Computed values

compound, space group, method, result
ordered CuTe0.75S0.25, "Pmn21, No. 31", DFT (r2SCAN), plasma frequency ωp 3.53 eV; rms electron group velocity at EF 3.84 ×10⁵ m/s; interconnect figure of merit ρλ 16.7 ×10⁻¹⁶ Ω m²; lowest free-carrier plasma energy 3.38 eV; maximum plasma energy ħω_p 3.77 eV; ρλ product along the best axis 14.2 ×10⁻¹⁶ Ω m²
La6CoNi2 intermetallic, "P21/c, No. 14", DFT (r2SCAN), ⟨q_Bader⟩(La) 0.78 e; ⟨q_Bader⟩(Co) -1.48 e; ⟨q_Bader⟩(Ni) -1.62 e
Mn6TaO12 (manganese tantalum oxide), "R-3, No. 148", r²SCAN+U, m(Ta) 0.04 μ_B
AgMnAuO4 (silver manganese gold oxide), "Imma, No. 74", hybrid DFT (HSE06), theoretical smallest direct gap 1.39 eV; theoretical Eg (with SOC) 1.34 eV
LiTlPaS3, Cmcm, DFT (r2SCAN), electron effective mass for density of states calculations 9.1 m0; CB effective density of states at room temperature 6.9e+20 cm⁻³; energy offset of the next same-spin conduction band 0.00 eV; density of states effective mass of holes 26 m0; valence-band effective DOS at room temperature 3.4e+21 cm⁻³; ΔE to next VB (same spin) 0.00 eV
Sc2Pd3Ag3 intermetallic, "P63/mmc, No. 194", DFT (r2SCAN), atomic volume 16.7 A^3/atom
Rb2AgYCl6 (rubidium silver yttrium chloride), "P21/c, No. 14", r²SCAN+rVV10 shifted to the HSE06 gap, photon energy hν at the 1 per micron onset of direct absorption 5.65 eV; theoretical offset of the absorption onset above the band gap 0.36 eV; photon energy hν at the 10 per micron onset of direct absorption 5.73 eV; direct optical absorption coefficient α at λ = 589 nm 0.00 per μm; η_max of an ideal 0.5 μm thick solar cell (direct transitions only) 0.0 %
La4NBrCl4, "C2/m, No. 12", r²SCAN+rVV10, 4p orbital population per Br atom (occupied states) 5.3; occupied Br 4p band center relative to the Fermi level -5.20 eV; 3p orbital population per Cl atom (occupied states) 5.3; occupied Cl 3p band center relative to the Fermi level -5.77 eV